Calculated properties

Crystal  Space group  System  Method  Remark  Result
B₄As₃S₄  P3̄  Ge incorporated on the As sublattice  the study of a defect (r²SCAN+rVV10, against HSE06's band edges)  -  defect formation energy E_f (EF at midgap, most favorable chemical potentials) 1.03 eV
LuOs₂SiC  Cmcm  -  HSE06  -  calculated VBM–CBM gap 0.00 eV
CaYGaGeO₆  Pc  interstitial H atom  the study of a defect in HSE06 (on r²SCAN+rVV10's structures)  -  EC − ED of interstitial hydrogen (HSE06) 0.34 eV; HSE06 acceptor ionisation energy of the defect, measured from the top of the valence band 4.86 eV; min(ET − EV, EC − ET) for the deepest defect level in HSE06 0.34 eV
Li₆TlPb₈Cl₂₄(201̄) slab  C2  -  r2SCAN  perhaps lowered by a distortion  surface energy γ 0.16 J/m2
TaNiB₂(150) slab  Cmcm  -  r2SCAN  -  surface energy γ 2.77 J/m2
Sr₃SnNb₈O₂₄  P1  -  r2SCAN  -  bulk elastic modulus 107 GPa
Be₂GeSiN₄  Pc  -  r2SCAN  -  rigidity modulus 171 GPa; modulus of elasticity 409 GPa
CsSr₃Mg₇Al₉N₁₆(130) slab  P1  -  r2SCAN  may be polar  surface energy γ 1.39 J/m2
Bi₂Hg₃OF₁₀  P1  -  r²SCAN+rVV10  -  ΔHf -1.99 eV atom⁻¹
Ge₃Te₂Se  P3̄m1  -  HSE06  -  calculated direct band gap 0.42 eV; calculated band-gap energy (incl. SOC) 0.27 eV
Zn5O4F2  Pmn21  -  DD-RSH-CAM with spin-orbit coupling  -  calculated minimum direct energy gap less the fundamental gap with the dielectric-dependent range-separated hybrid DD-RSH-CAM 0.00 eV
V₂SiS₄  Pnma  -  r²SCAN+rVV10  -  ΔHf -1.11 eV atom⁻¹
Ca₂GdO₃  P3̄m1  -  r2SCAN  -  bulk elastic modulus 129 GPa
MgAl2CS2  P-3m1  -  r2SCAN  -  ε∞ (r2SCAN) 6.14
NdRu2Si  Cmcm  -  r²SCAN+rVV10  -  density ρ 8.46 g/cm^3; decomposition energy (negative if stable) 25 meV per atom; total density of states (TDOS) at EF 0.59 per eV per atom
AlVO4  R-3  (0001) surface  r²SCAN+rVV10  -  VBM depth below vacuum (semi-local functional) 9.31 eV; E_vac − E_CBM (semilocal DFT) 6.12 eV